Computed values

| compound | case | method | remark | adsorption energy difference from the bare surface (positive if weaker) [eV] |
|---|---|---|---|---|
| Ru(cyclo[CH2CHCHCHCHCH])(CO)3 adsorbed on Ru(0001) precovered with 7.5 CO per nm² | 1.59 nm² cell | rev-vdW-DF2 | this method missed its lab check on clean surfaces; an adsorbed state may be short-lived; it binds differently on the clean surface | 0.75 |